Calculated properties

Calculations on carbon substituting for oxygen in α-quartz silica (net spin moment: 2 μB for charge 0, 1 μB for charge -1) with DD-r2SCAN (remark: from an extrapolated curve; such barriers missed their lab check, and real ones can be far lower) yield a classical capture barrier from the configuration-coordinate curves (electron capture at charge 0) of 0.98 eV.
With DD-r2SCAN, we obtain for Rh on Zr's site in monoclinic ZrO2 (space group P21/c) (net spin 1 μB at charge -2 and 0 μB at charge -3) (remark: one charge is never the lowest (negative U); such barriers missed their lab check, and real ones can be far lower) a classical capture barrier from the configuration-coordinate curves (electron capture at charge -2) of 0.11 eV and a Marcus capture barrier (electron capture at charge -2) of 0.09 eV.
With DD-r2SCAN, we obtain for interstitial O in InGaZnO4 (space group P2/m) (with its cations ordered, net spin 1 μB at charge -1 and 0 μB at charge -2) (remark: one charge is never the lowest (negative U); such barriers missed their lab check, and real ones can be far lower) a classical capture barrier from the configuration-coordinate curves (electron capture at charge -1) of 0.06 eV and a Marcus capture barrier (electron capture at charge -1) of 0.03 eV.
Calculations on a silicon monovacancy adjacent to boron substituting for silicon in 4H-silicon carbide (both defect sites at hexagonal (h) Si positions, net magnetization 3 μB in charge state -2 and 2 μB in charge state -3, with charge state -3 in a metastable structure) with DD-r2SCAN (remark: the spin is unsure; the pair isn't bound at some charges; from an extrapolated curve; such barriers missed their lab check, and real ones can be far lower) yield a classical capture barrier from the configuration-coordinate curves (electron capture at charge -2) of 0.04 eV.